Q: What does ωB97M-V//ωB97X-D3(BJ) give for the electron-attachment-induced fragmentation of vapor-phase AlCl3 into AlCl2⁻ and neutral Cl (remark: not checked against measurements)?
A: The 0 K thermochemical threshold energy is 2.58 eV.

Q: What does DFT-r2SCAN give for a Ga atom (bonded to 4 O; to 5 O without the defect; 2.51 Å from the defect) at an O vacancy (charge 0; the missing O was bonded to 3 In and 1 Ga; nearest metals In at 1.9 Å, In at 2.0 Å, In at 2.5 Å, Ga at 2.5 Å and Ga at 2.9 Å) in am-InGaZnO4 (remark: such values missed their lab check; a learned potential made the glass; the sign means little, as η is near 1)?
A: The ⁷¹Ga quadrupole coupling C_Q (eQV_zz/h) is -17.2 MHz and the asymmetry ηQ of the quadrupole coupling tensor is 0.92.

Q: What does harmonic transition-state theory on r²SCAN+rVV10//rev-vdW-DF2 give for Ta(NH)Cl4* dissociation into TaCl4* + NH* on the nitrogen-terminated (10-11) surface of ε-TaN (remark: the same calculation in rev-vdW-DF2 missed its lab check on barriers; the barrier may be far too high, as the path may not begin at the reactant's lowest pose)?
A: The log10 of the reverse reaction rate per site in s⁻¹ at unit coverages and 300 °C is -6.6.

Task: estimate the B3LYP-D4/C-PCM result for the first intermediate in the aqueous cleavage of the Si-Si bond of SiF-Si across the dimer of a nine-atom cage cut from Si(100) and capped with H (a cluster model of silicon) by OH⁻ (3 further explicit waters, etchant at 1 mol/L, associative path; at this point: adduct).
Answer: internuclear distance of the scissile Si–Si bond to the leaving group 2.391 Å, Si-O bond length (entering group) 1.716 Å and angle between the newly formed bond and the leaving-group bond 125 degrees

Task: estimate the optB88-vdW//r²SCAN+rVV10 result for the reaction O-H* + MoOCl4 → O-MoOCl3* + HCl at a full inhibitor layer of acetic acid (bound by AcOH + OH* → C2H3O2* + H2O; 3.4 per nm²) on amorphous SiO2 with 4.1 OH per nm² (1.45 nm² cell) (remark: not checked against measurements; one patch of a glass that a learned potential made; the slab has a lower form).
Answer: reaction energy to the adsorbed products, relative to the separated reactants -0.03 eV

Task: estimate the DFT-HSE06 result for vacancy-assisted diffusion of substitutional indium on boron sites in cubic BN (path: the lowest for long-range travel, charge -3) (remark: a rival form or path lies close; not checked against measurements).
Answer: activation volume for migration (positive when the barrier increases with pressure) 0.3 Å³, strain derivative of the migration barrier for biaxial strain in the (001) plane (tensile positive), minimum over orientations -144 meV/%, rate of change of the diffusion barrier with equibiaxial tensile strain in the (001) plane, highest value over orientations 196 meV/%, minimum strain derivative of the migration barrier over orientations, uniaxial stress along [110] (tensile strain positive) -121 meV/% and maximum strain derivative of the migration barrier over orientations, uniaxial stress along [110] (tensile strain positive) 132 meV/%

Q: What does r²SCAN+rVV10 give for the etch step (*Si)2(*SiF)SiF + H2O(g) + H2O(g) → (*Si)2(*SiF)Si(OH) + HF(g) + H2O(g) (H2O replacing F, with a second H2O as the proton's relay) on Si(100)-(2×1), with one F on each dimer atom (1.18 nm² cell) (remark: its k-points omit Γ, so the gap may be too wide)?
A: The highest occupied orbital energy of the initial slab on the absolute vacuum scale is -6.77 eV, the lowest unoccupied orbital energy of the initial slab on the absolute vacuum scale is -5.34 eV, the top of the slab's occupied states relative to vacuum at the end of the step, with any evolved gas removed is -6.40 eV and the slab LUMO energy vs. vacuum after reaction, with any gas-phase product removed is -4.98 eV.

Q: What does LAK give for maslovite (BiPtTe) (r2SCAN structure) (remark: without dispersion, so weakly bound layers or chains may lie too far apart)?
A: The ρ₀λ product (constant mean free path approximation) is 19.5 ×10⁻¹⁶ Ω m².

Task: estimate the RPBE on r²SCAN+rVV10 geometries result for a shorted capacitor of polar (Pca21) Hf0.5Zr0.5O2 (111) between Ru(0001) electrodes (6 cation planes thick, ordered alloy, hcp Ru strained to fit the film, abrupt single-domain model, polarization counted from cubic fluorite, polarized from bottom to top, with one O vacancy in the outermost layer at the bottom interface, one per 45 Å², neutral cell) (remark: not checked against measurements).
Answer: energy of vacancy formation (uncorrected, O2 reservoir at 0 K) 3.14 eV

Q: What does r²SCAN+rVV10 give for charge-compensated La-doped tetragonal ZrO2 (P42/nmc) with La on 6.25% of cation sites and vacancies on 1.56% of O sites (clamped to the polar phase's (111) plane at +2% biaxial strain, in its own lowest orientation, one quasi-random Zr30La2O63 cell) (remark: this method missed its lab check; the tetragonal cell is distorted, and is tetragonal only on average)?
A: The mean static k value at fixed strain is 38.0, the static permittivity normal to the film at fixed strain, with its fourfold axis at about 55° to the film's normal is 29.0, the ε_min^S (static, smallest principal value) is 21.0, the intermediate principal value of the clamped static dielectric tensor is 34.4 and the largest principal static dielectric constant at fixed strain is 58.7.

Task: estimate the vdW-DF2 result for trisilylamine adsorbed on TiN(111), with a full layer of NH in the places of the next N (coverage 1.08 per nm², intact) (remark: not checked against measurements; an idealized termination).
Answer: ΔE_ads (negative means binding) -0.49 eV

Q: What does DD-r²SCAN + one-dimensional multiphonon theory with HSE06 coupling give for the point defect Ti_Si in beta-Si3N4 (net spin 0 μB at charge 0 and 1 μB at charge -1) (remark: such values missed their lab check badly, and real capture can be far faster)?
A: The direct multiphonon electron capture cross-section at room temperature, charge state 0 is 4.3e-22 cm².